Computed values

- Cu<sub>3</sub>Li<sub>5</sub>O<sub>6</sub> (P1): r²SCAN shifted to the HSE06 gap 589 nm refractive index along an indicatrix axis inclined at 39° to a 1.78, n (λ = 589 nm, E at 24° to b) 2.48, refractive index (589 nm, 48° from c) 4.41
- Rh<sub>4</sub>Ti<sub>3</sub>Sc (P4/mmm): r²SCAN volume 15.2 Å³/atom
- NbMg<sub>2</sub>B<sub>6</sub> (P6/mmm): r²SCAN principal EFG component V<sub>zz</sub> at the Mg site 0.14 ×10²¹ V/m², Mg quadrupolar asymmetry parameter η<sub>Q</sub> 0.00, Mg quadrupolar coupling magnitude 0.669 MHz, Mg NQR frequency ν<sub>NQR</sub> (highest line) 0.201 MHz, principal EFG component V<sub>zz</sub> at the Nb site 5.25 ×10²¹ V/m², Nb quadrupolar asymmetry parameter η<sub>Q</sub> 0.00
- Al<sub>5</sub>CuFeLa (Imm2): r²SCAN shortest Fe–Al bond length 2.33 angstrom, shortest Cu–Al bond length 2.37 angstrom, shortest La–Cu bond length 3.20 angstrom
- W<sub>3</sub>TiP<sub>4</sub> (Pm): r²SCAN partial DOS of Ti 3d states at E<sub>F</sub> per eV and Ti atom 0.88, partial DOS of W 5d states at E<sub>F</sub> per eV and W atom 0.78, partial DOS of P 3p states at E<sub>F</sub> per eV and P atom 0.13
- Ni(NO<sub>3</sub>)<sub>2</sub>·2H<sub>2</sub>O (P2<sub>1</sub>/c): r²SCAN+U+rVV10 2p-projected electron count per O site in the occupied bands 4.6, oxygen 2p band centre (filled states only, valence band top at zero) -3.80 eV
- YRu (P63/mmc): r²SCAN average interband contribution to Im(ε) in the 800–2500 nm range 10
- Ti2IrN (R-3m): r²SCAN plasma frequency ω<sub>p</sub> 5.35 eV, root-mean-square Fermi velocity 4.39 ×10⁵ m/s, resistivity–mean free path product (ρλ) 8.14 ×10⁻¹⁶ Ω m², lowest Drude plasma frequency 3.16 eV, highest plasma frequency ω<sub>p</sub> in any direction 6.16 eV, resistivity × MFP along the best axis 6.31 ×10⁻¹⁶ Ω m²